Simulation summary

crystal & system & method & remark & result \\
\hline
non-crystalline SiO$_2$ with 4.1 surface OH groups per square nanometer & reaction [C4H12NSi]* + Mo(PhEt)2 → [C4H12NSi]Mo(PhEt)* + PhEt (Mo(PhEt)2 = bis(ethylbenzene)molybdenum) at a full inhibitor layer of bis(dimethylamino)dimethylsilane (bound by SiMe2(NMe2)2 + H* → SiC4H12N* + C2H7N; 2.1 per nm²), 1.45 nm² surface unit cell, gas-phase pressure of 10 Pa & transition-state theory on rev-vdW-DF2//r²SCAN+rVV10 & not checked against measurements; from a constrained structure, not a true saddle; one patch of a glass that a learned potential made; the slab has a lower form; with estimated vibrations & k$_B$ T² d ln k/dT for the reaction from the adsorbed state at 250 °C 2.00 eV; log10 of the forward rate constant from the adsorbed state (s⁻¹) at 250 °C -6.5; lg of the reactive collision probability at the surface at 250 °C -20.6 \\
W + Pb system (two neutral atoms in free space) & energies in the center-of-mass system, collision at zero impact parameter, lowest state found & scalar-relativistic Hartree-Fock & not checked against measurements; lacks spin-orbit coupling, which matters here & internuclear separation at closest approach for E = 1 eV 2.402 Å; internuclear separation at closest approach for E = 3 eV 2.180 Å; internuclear separation at closest approach for E = 10 eV 1.898 Å; internuclear separation at closest approach for E = 30 eV 1.622 Å; internuclear separation at closest approach for E = 100 eV 1.308 Å \\
aqueous oxidation of the Si-Si bond of SiF-Si under the dimer of a nine-atom cage cut from Si(100) and capped with H (a cluster model of silicon) by HO2⁻ & 3 additional explicit water molecules, 1 M etchant, stepwise oxidation & PBE0-D3(BJ)/SMD//B3LYP-D4 & this method missed its lab check & Gibbs free energy of the reactant complex relative to the separated reactants at 25 °C 23.6 kJ mol⁻¹; Gibbs energy of activation Δ‡G for TS1 measured from the isolated reactants (formation of the Si-O bond, 25 °C) 32.8 kJ mol⁻¹; ΔG(INT) vs. separated reactants (adduct, 25 °C) -16.4 kJ mol⁻¹; relative Gibbs energy of TS2 at 25 °C (forming Si–O, breaking Si–Si and O–O, separated reactants = 0) -10.0 kJ mol⁻¹; ΔG$_{PC}$ relative to isolated reactants (T = 25 °C) -507.2 kJ mol⁻¹ \\
amorphous In-Ga-Zn-O (In:Ga:Zn = 2:2:1) & Zn atom (bonded to 5 O at 1.92 to 2.29 Å), sample 4, generated by quenching, no defect introduced & LAK on r²SCAN geometries & such values missed their lab check; a learned potential made the glass & C_Q(⁶⁷Zn) 22.4 MHz \\
hexagonal MoTe$_2$ & In substitutional on Mo & DFT-HSE06 & not checked against measurements & acceptor level (0/1-) above E$_v$ 0.49 eV; acceptor level (0/1-) below E$_c$ 0.72 eV \\
Pca21-phase Hf$_{0.5}$Zr$_{0.5}$O$_2$ with W on 12.5% and vacancies on 6.25% of the cation sites, the vacancies compensating the dopant charge & zero external stress, one special quasi-random Zr$_{14}$Hf$_{12}$W$_4$O$_{64}$ cell, domain-wall-free switching with interchange of the spacer and polar layers & HSE06 on r²SCAN+rVV10 geometries & not checked against measurements; the polar phase is strongly distorted & energy barrier to polarisation reversal, ΔE$_b$ 63.4 meV per formula unit \\
amorphous In-Ga-Zn-O (In:Ga:Zn = 1:1:2) & In atom (bonded to 5 O; to 6 O without the defect; 2.42 Å from the defect) at an O vacancy (charge +2; the missing O was bonded to 1 In, 1 Ga and 2 Zn; nearest metals Zn at 2.4 Å, In at 2.4 Å, Zn at 2.6 Å, Ga at 2.8 Å and Ga at 3.6 Å) & LAK on r²SCAN geometries & such values missed their lab check, which had only other elements; a learned potential made the glass; includes a lasting rearrangement of the glass & indium-115 quadrupolar coupling C_Q -335 MHz \\
MoO$_2$Br* dissociation to MoOBr* and O* on the Mo/N termination of β-Mo$_2$N(001) & - & rev-vdW-DF2 & this method missed its lab check & reaction barrier measured from the adsorbed reactant 1.04 eV \\